The (103) surface of ScNi₂P₂ (scandium nickel phosphide) [I4/mmm, #139] (Ni termination above P) was studied in r²SCAN, where its outer atoms move out from slab middle (Ni) equals -0.38 Å.
Within r2SCAN+rVV10, the Bi₂AlSe₂BrCl₄ (001) surface [P1̄, #2] (half a plane of Cl termination above Al, 2 Cl, half a plane of Cl and Se) is found to have an outer atoms move out from slab middle (Cl) of -0.09 Å.
Within r²SCAN, the (001) surface of Ba2SrO3 [Immm] (ending in half a plane of SrO over O) is found to have an outer atoms move out from slab middle (Sr) of -0.28 Å and an outer atoms move out from slab middle (O) of -0.32 Å.
Within r²SCAN, the alpha-ThSi2-type lanthanum digermanide (001) surface (Ge termination above La) is found to have an outer atoms move out from slab middle (Ge) of -0.35 Å.
Within r²SCAN, the (312̄) surface of Sc₂Zr₃C₄ (scandium zirconium carbide) [C2/m, #12] (Sc termination above Zr₃C₄) is found to have an outer atoms move out from slab middle (Sc) of -0.03 Å.
the KNiGa₂(PO₄)₃·2H₂O (201̄) surface [C2/c, #15] (O termination above O, O and O) was studied in r2SCAN+U, where its outer atoms move out from slab middle (O) equals -0.09 Å.
The (101̄2) surface of BaCuAs (barium copper arsenide) [P6₃/mmc, #194] (CuAs termination above 2 Ba) was studied in r2SCAN+rVV10, where its outer atoms move out from slab middle (Cu) equals -0.35 Å and its outer atoms move out from slab middle (As) equals -0.17 Å.
The (010) surface of NiP4O11 [P21/c] (ending in O over O and O) was studied in r2SCAN+U, where its outer atoms move out from slab middle (O) equals 0.00 Å.
Within r2SCAN+rVV10, the (001) surface of YTe2 [P4/nmm] (ending in half a plane of Te over Y) is found to have an outer atoms move out from slab middle (Te) of -0.06 Å.
Within r²SCAN, the (101̄0) surface of ThNiIn intermetallic [P6̄2m, #189] (half a plane of ThNiIn termination above In) is found to have an outer atoms move out from slab middle (Ni) of -0.46 Å, an outer atoms move out from slab middle (Th) of -0.27 Å and an outer atoms move out from slab middle (In) of 0.16 Å.
the Ge₃SeS₂ (100) surface [P2₁/m, #11] (Ge termination above Se and GeS) was studied in r2SCAN+rVV10, where its outer atoms move out from slab middle (Ge) equals -0.11 Å.
Within r²SCAN, the (100) surface of U₄Tc₇Ge₆ (uranium technetium germanide) [Im3̄m, #229] (half a plane of U₄Tc₂ termination above Ge) is found to have an outer atoms move out from slab middle (U) of -0.29 Å and an outer atoms move out from slab middle (Tc) of -0.09 Å.
The (010) surface of BaMg₂Pt intermetallic [Cmcm, #63] (Ba termination above 2 Mg) was studied in r²SCAN, where its outer atoms move out from slab middle (Ba) equals -0.10 Å.
Within r²SCAN, the LaAsO (100) surface [P2₁/m, #11] (La termination above O) is found to have an outer atoms move out from slab middle (La) of -0.18 Å.
The (021) surface of brookite (titanium dioxide) (2 O termination above Ti₂O) was studied in r²SCAN, where its outer atoms move out from slab middle (O) equals -0.05 Å.
Within r2SCAN+rVV10, the (100) surface of Ba₃Cu₂As₄ (barium copper arsenide) [C2/m, #12] (half a plane of Ba termination above As) is found to have an outer atoms move out from slab middle (Ba) of -0.18 Å.